Formula & Symmetry & Case & Method & Remark & ²⁷Al Fermi contact coupling A_iso [MHz] & ²⁷Al anisotropic hyperfine constant b (A∥ = a + 2b) [MHz] \\
\hline
2H-aluminium nitride & - & O incorporated on the N sublattice next to Ti incorporated on the Al sublattice, charge 0, spin 1, about Cs symmetry, nucleus: Al with 4 N at 1.85 to 1.92 Å, 2.98 Å from the atom with the most spin, mean of 2 alike & PBEsol on HSE06 geometries & the isotropic part lacks core polarization & 9.11 & 0.44 \\
α-aluminium oxide & R-3c, no. 167 & Rh incorporated on the Al sublattice, charge -2, spin 1, about C3 symmetry, nucleus: Al with 6 O at 1.91 to 1.93 Å, 2.66 Å from the atom with the most spin & HSE06 & the isotropic part lacks core polarization & -2.68 & 0.78 \\